At the ωB97M-V/SMD//B3LYP-D4 with no outer waters level, the aqueous [Ce(C$_{3}$H$_{2}$O$_{4}$)(OH)(H$_{2}$O)$_{6}$] complex (dodecahedral, doublet, ligand bound by 1 carboxyl O; ligand, in any protonation state: malonate) shows a Wiberg bond index (WBI) for Ce–O(carboxyl) of 0.46, a Ce-OH bond order (Wiberg) of 0.81, a lowest Ce–OH2 Wiberg bond index of 0.24 and a Ce–H₂O Wiberg bond order (highest value) of 0.27.